At the DD-PBE0 on HSE06 geometries level, the (Ga_Sn–Nb_Sn) defect complex in tetragonal rutile SnO₂ (charge +1, spin 1/2, about Cs symmetry, nucleus: Sn with 6 O at 2.02 to 2.21 Å, 2.21 Å from the atom with the most spin, mean of 2 alike) (remark: the isotropic part lacks core polarization) shows an isotropic ¹¹⁹Sn hyperfine coupling a of 104 MHz and an axial ¹¹⁹Sn hyperfine coupling b (A∥ = a + 2b) of 5.34 MHz.